At the DFT (r2SCAN) level, an unsupported (111) film with a thickness of 2.84 nm, made of Al2Sc in Fd-3m, No. 227 (25 atomic layers, both faces Al-terminated and cut 1.64 Å above the next Sc layer, 300 K, current along [1-21]) (remark: not checked against measurements) shows a ballistic conductance per unit width for a Fermi level shift of -0.2 eV of 17.8 G₀/nm, a ballistic conductance per unit width for a Fermi level shift of -0.1 eV of 18.0 G₀/nm, a ballistic conductance per unit width for a Fermi level shift of +0.1 eV of 13.4 G₀/nm and a ballistic conductance per unit width for a Fermi level shift of +0.2 eV of 12.1 G₀/nm.
According to RPBE on rescaled r2SCAN geometries, an unsupported (111) film with a thickness of 0.87 nm, made of titanium disilicide in Fddd, No. 70 (with a the shortest axis and c the longest, 14 atomic layers, both faces Si-terminated and cut 0.28 Å above the next Si layer, with 4.4 N atoms/nm² adsorbed in an ordered layer on the top face, 300 K, current along [10-1]) (remark: not checked against measurements) has a ballistic conductance per unit width for a Fermi level shift of -0.2 eV of 4.68 G₀/nm, a ballistic conductance per unit width for a Fermi level shift of -0.1 eV of 4.29 G₀/nm, a ballistic conductance per unit width for a Fermi level shift of +0.1 eV of 3.82 G₀/nm and a ballistic conductance per unit width for a Fermi level shift of +0.2 eV of 3.78 G₀/nm.
According to PBEsol on rescaled r2SCAN geometries, an unsupported (11-20) film with a thickness of 0.2 nm, made of Ni2Al3 in P-3m1, No. 164 (1 atomic layer, 300 K, current along [1-100]) (remark: not checked against measurements) has a ballistic conductance per unit width for a Fermi level shift of -0.2 eV of 2.22 G₀/nm, a ballistic conductance per unit width for a Fermi level shift of -0.1 eV of 2.78 G₀/nm, a ballistic conductance per unit width for a Fermi level shift of +0.1 eV of 3.08 G₀/nm and a ballistic conductance per unit width for a Fermi level shift of +0.2 eV of 2.93 G₀/nm.
At the RPBE on rescaled r2SCAN geometries level, an unsupported (111) film with a thickness of 1.24 nm, made of nickel disilicide in Fm-3m, No. 225 (12 atomic layers, both faces Si-terminated and cut 0.78 Å above the next Ni layer, with 8 N atoms/nm² adsorbed in an ordered layer on the top face, 300 K, current along [10-1]) (remark: not checked against measurements) shows a G_ball/W of 5.92 G₀/nm, a ballistic conductance per unit area of 0.362 ×10¹⁵ S/m², a ballistic conductance per area normalized to the bulk value of 0.609, a (σ/τ)/(σ/τ)_bulk at equal constant τ of 0.398 and a fraction of the adsorbate-free film's ballistic conductance along the same lattice direction of 0.643.
According to DFT (r2SCAN), an unsupported (11-20) film with a thickness of 0.65 nm, made of molybdenum phosphide in P-6m2, No. 187 (4 atomic layers, with 5.6 N atoms/nm² adsorbed in an ordered layer on the top face, 300 K, current along [0001]) (remark: not checked against measurements; magnetic here, unlike the bulk, perhaps spuriously; functionals differ widely on its moments) has a G_ball/W of 2.61 G₀/nm, a ballistic conductance per unit area of 0.313 ×10¹⁵ S/m², a ballistic conductance per area normalized to the bulk value of 0.426, a (σ/τ)/(σ/τ)_bulk at equal constant τ of 0.160, a majority-spin fraction of the ballistic conductance of 54 % and a fraction of the adsorbate-free film's ballistic conductance along the same lattice direction of 0.560.
According to r2SCAN on rescaled PBEsol geometries, a free-standing 1.1 nm thick (110) film of Ni in Fm-3m (9 atomic layers, 300 K, current along [001]) (remark: not checked against measurements) has a ballistic conductance per unit width for a Fermi level shift of -0.2 eV of 17.8 G₀/nm, a ballistic conductance per unit width for a Fermi level shift of -0.1 eV of 19.3 G₀/nm, a ballistic conductance per unit width for a Fermi level shift of +0.1 eV of 18.3 G₀/nm and a ballistic conductance per unit width for a Fermi level shift of +0.2 eV of 17.8 G₀/nm.
At the DFT (PBEsol) level, a free-standing 0.79 nm thick (0001) film of Co in P63/mmc (4 atomic layers, with 9.6 N atoms/nm² adsorbed in an ordered layer on the top face, 300 K, current along [1-100]) (remark: not checked against measurements; a lower magnetic state may have been missed) shows a ballistic conductance per unit width for a Fermi level shift of -0.2 eV of 11.1 G₀/nm, a ballistic conductance per unit width for a Fermi level shift of -0.1 eV of 11.2 G₀/nm, a ballistic conductance per unit width for a Fermi level shift of +0.1 eV of 10.9 G₀/nm and a ballistic conductance per unit width for a Fermi level shift of +0.2 eV of 11.3 G₀/nm.
At the PBEsol + non-self-consistent spin-orbit coupling on rescaled r2SCAN geometries level, a free-standing 1.9 nm thick (10-10) film of Pd2Al3 in P-3m1 (16 atomic layers, both faces Al-terminated, 300 K, current along [0001]) (remark: not checked against measurements) shows a G_ball/W of 8.44 G₀/nm, a ballistic conductance per unit area of 0.345 ×10¹⁵ S/m², a ballistic conductance per area normalized to the bulk value of 0.768 and a (σ/τ)/(σ/τ)_bulk at equal constant τ of 0.699.